Calculated properties

- monoclinic La-Zn-Al compound La$_2$Zn$_3$Al [Cm, monoclinic], lattice fixed to that of Y$_2$Zn$_3$Al: DFT (r2SCAN) density of states within about 0.2 eV of the Fermi level 0.604 states/eV per atom, Drude plasma energy (mean over directions) 3.458 eV, resistivity times mean free path, ρλ (mean over directions) 16.93 10⁻¹⁶ Ω m²
- tetragonal Fe-Co compound Fe$_2$Co [I4/mmm, tetragonal], under 12 GPa: DFT (PBEsol) density of states within about 0.2 eV of the Fermi level 0.642 states/eV per atom, mean Fermi velocity 4.096 10⁵ m/s, spin polarisation near the Fermi level -27.38 %, largest spin moment on one atom 2.552 μB
- Pt2AuZn3 [P4/mmm]: DFT (LDA) density of states within about 0.2 eV of the Fermi level 0.266 states/eV per atom
- hexagonal La-Rh-Ga compound LaRh$_3$Ga$_2$ [P6/mmm, hexagonal]: HISS+SOC (remark: doubtful) density of states within about 0.2 eV of the Fermi level 0.436 states/eV per atom
- TiMo2Se6 [P3m1]: GFN1-xTB (tight binding) (remark: doubtful: it relaxed to a cell whose proportions differ from the given one's by over 8%) density of states within about 0.2 eV of the Fermi level 0.496 states/eV per atom
- orthorhombic tungsten phosphide (WP$_2$) [Cmc2$_1$, orthorhombic]: DFT (PBEsol) density of states within about 0.2 eV of the Fermi level 0.180 states/eV per atom, Drude plasma energy (mean over directions) 2.307 eV, resistivity times mean free path, ρλ (mean over directions) 40.74 10⁻¹⁶ Ω m²
- rhombohedral Nb-Mo compound Nb$_2$Mo$_3$ [R$\bar{3}$m, rhombohedral]: LDA (VWN) density of states within about 0.2 eV of the Fermi level 0.574 states/eV per atom
- tetragonal Pt-Rh-Al compound Pt$_2$RhAl [P4/mmm, tetragonal]: r2SCAN+SOC density of states within about 0.2 eV of the Fermi level 0.653 states/eV per atom
- cubic Y-Zr-In compound YZrIn$_4$ [F$\bar{4}$3m, cubic]: DFT (PBEsol) density of states within about 0.2 eV of the Fermi level 0.514 states/eV per atom, shear modulus (Hill average) 46.75 GPa, Young's modulus (Hill average) 117.6 GPa, elastic constant C11 143.9 GPa, elastic constant C12 49.36 GPa, elastic constant C44 46.40 GPa
- tetragonal W-Nb-Al compound WNb$_2$Al [P4/mmm, tetragonal]: MS0 density of states within about 0.2 eV of the Fermi level 0.672 states/eV per atom, mean Fermi velocity 3.226 10⁵ m/s
- orthorhombic Ti$_2$Nb$_2$CN$_3$ [Imm2, orthorhombic]: HSE12+SOC density of states within about 0.2 eV of the Fermi level 0.298 states/eV per atom
- orthorhombic NiSi [Pnma, orthorhombic], (100) biaxial strain, ε = -1%: DFT (PBEsol) density of states within about 0.2 eV of the Fermi level 0.239 states/eV per atom, energy relative to the unstrained cell 2.257 meV/atom, mean in-plane stress, positive in tension -3.239 GPa
- tetragonal Mg-Li-Ni compound Mg$_2$LiNi [P4/mmm, tetragonal]: TPSS density of states within about 0.2 eV of the Fermi level 0.588 states/eV per atom
- orthorhombic La-Ag-Pd-Au compound LaAgPdAu [Pmmm, orthorhombic], lattice fixed to that of LaRhPdAu: DFT (PBEsol) density of states within about 0.2 eV of the Fermi level 0.723 states/eV per atom, mean Fermi velocity 3.957 10⁵ m/s, Drude plasma energy (mean over directions) 4.849 eV, resistivity times mean free path, ρλ (mean over directions) 11.45 10⁻¹⁶ Ω m²
- tetragonal tantalum ruthenium silicide (TaRu$_5$Si$_4$) [P4/mmm, tetragonal], (110) biaxial strain, ε = +0.75%: r2SCAN+SOC density of states within about 0.2 eV of the Fermi level 0.354 states/eV per atom, mean in-plane stress, positive in tension 2.770 GPa
- tetragonal V-Ni-Zn compound VNi$_2$Zn [P4/mmm, tetragonal]: DFT (LDA) density of states within about 0.2 eV of the Fermi level 0.662 states/eV per atom, mean Fermi velocity 3.686 10⁵ m/s